Compound & System & Functional & Remark & log10 of the molecular desorption rate constant in s⁻¹ at 150 °C & log10 of the molecular desorption rate constant in s⁻¹ at 250 °C & log10 of the molecular desorption rate constant in s⁻¹ at 350 °C & log10 of the molecular desorption rate constant in s⁻¹ at 450 °C \\
\hline
amorphous SiO$_{2}$ with 4.1 OH/nm² & inhibitor layer of pyridine (bound by pyridine → pyridine*), supercell area 1.45 nm², surface density 0.7 molecules per nm² & transition-state theory on rev-vdW-DF2//r²SCAN+rVV10 & r2SCAN+rVV10 missed its lab check on layers' densities and losses; one patch of a glass that a learned potential made; the slab has a lower form; this layer may not form & 4.1 & 6.5 & 8.1 & 9.3 \\